Computed values

tetragonal Pd6EuLa in P4/mmm, no. 123 by DFT-PBEsol => f-electron excitation energy to the unoccupied bands in the Hubbard-I approximation 6.0 eV
orthorhombic GdSI in Pmmn, no. 59 by DFT-PBEsol => f-electron excitation energy to the unoccupied bands in the Hubbard-I approximation 9.1 eV
tetragonal Al8Cu4Np in I4/mmm, no. 139 by DFT-PBEsol => f-electron excitation energy to the unoccupied bands in the Hubbard-I approximation 0.7 eV
MgZn2-type Mg2Eu by DFT-PBEsol => f-electron excitation energy to the unoccupied bands in the Hubbard-I approximation 1.0 eV
xenotime-type neodymium(III) phosphate by DFT-PBEsol => f-electron excitation energy to the unoccupied bands in the Hubbard-I approximation 7.3 eV